Simulation summary

compound  symmetry  case  method  remark  result
TiHf2SiO8  I-4m2  -1.2% uniaxial deformation along [110]  PET-OMat-S (machine-learned potential)  -  energy relative to the unstrained cell 0.738 meV/atom; uniaxial stress, positive in tension -1.703 GPa
NiPtFe6  P4/mmm  +1.5% uniaxial deformation along [110]  EAM (force field)  doubtful: it relaxed to a cell whose proportions differ from the given one's by over 8%  energy relative to the unstrained cell 0.949 meV/atom; uniaxial stress, positive in tension 1.763 GPa
Al7Ni  C2/m  -2.25% biaxial (001) strain at constant perpendicular cell length  EAM (force field)  -  energy relative to the unstrained cell 9.943 meV/atom; mean in-plane stress, positive in tension -5.071 GPa
SrMg2N2  P-3m1  -3.6% biaxial strain in the (0001) plane, other dimensions held  MACE-MPA-0+D3(BJ) (machine-learned potential)  -  energy relative to the unstrained cell 34.58 meV/atom; mean in-plane stress, positive in tension -12.10 GPa
Sn3Zn2O8  P63mc  biaxial ε_∥ = -2%, (0001) plane  rigid-ion Morse (force field)  -  energy relative to the unstrained cell 10.25 meV/atom; mean in-plane stress, positive in tension -6.944 GPa
ZrHf3O8  P-42m  -3% axial strain along [001] at fixed cross-section  PET-OMat-S+D3(BJ) (machine-learned potential)  -  energy relative to the unstrained cell 10.08 meV/atom; uniaxial stress, positive in tension -10.28 GPa
Nb3SnPb2O9  P-3m1  +1.6% biaxial (0001) strain at constant perpendicular cell length  PET-OMAD-S (machine-learned potential)  -  energy relative to the unstrained cell 8.021 meV/atom; mean in-plane stress, positive in tension 5.972 GPa
Sn4SeTe3  P4/mmm  -4.5% biaxial (001) strain at constant perpendicular cell length  DFT-PBEsol  -  energy relative to the unstrained cell 64.81 meV/atom; mean in-plane stress, positive in tension -8.771 GPa
LiOH  P4/nmm  biaxial ε_∥ = -1%, (001) plane  PET-OMat-S+D3(BJ) (machine-learned potential)  -  energy relative to the unstrained cell 0.556 meV/atom; mean in-plane stress, positive in tension -1.034 GPa
LaSiGeTaO8  I-4m2  biaxial ε_∥ = -1.5%, (100) plane  PET-OMAD-S (machine-learned potential)  -  energy relative to the unstrained cell 7.875 meV/atom; mean in-plane stress, positive in tension -7.127 GPa
zeta phase Zn13Fe  -  +2% biaxial (001) strain at constant perpendicular cell length  MACE-MPA-0 (machine-learned potential)  -  energy relative to the unstrained cell 6.142 meV/atom; mean in-plane stress, positive in tension 3.188 GPa
Hg2STe  P3m1  +0.5% biaxial strain in the (0001) plane  DFT-PBEsol  -  energy relative to the unstrained cell 0.340 meV/atom; mean in-plane stress, positive in tension 0.382 GPa